[r2SCAN on HSE06 geometries] 4H-CSi, Fe on the Si site (FeSi), 4H polytype, charge -2, spin 2, on the hexagonal site of Si, about Cs symmetry, nucleus: C with 3 Si at 1.82 to 1.83 Å and 1 Fe at 2.04 Å, 2.04 Å from the atom with the most spin (remark: sensitive to the k-mesh; in a test radical the isotropic part was over 25% off the all-electron value): A_iso(¹³C) = -0.39 MHz, axial component b of the carbon-13 hyperfine tensor (A∥ = a + 2b) = 2.07 MHz